interstitial H at the (-111) twin boundary in monoclinic HfO2, in charge state +1, with 1.32 nm² of boundary area per solute atom
functional: HSE06
remark: not checked against measurements; no finite-size charge correction; the two grains differ in potential
segregation energy at the most stable site, relative to an interstitial site in bulk HfO$_{2}$ (negative = favourable): -0.87 eV